crystal, symmetry, functional, result
CsYPuI6, "P312, no. 149", r2SCAN+rVV10, hole mass (in the ab plane) 36 m_e
Ca3Th2PuAs6, "C2/m, no. 12", r2SCAN+rVV10, hole mass (along b) 0.77 m_e; hole mass (along [10−1]) 1.1 m_e; hole mass (along [101]) 1.3 m_e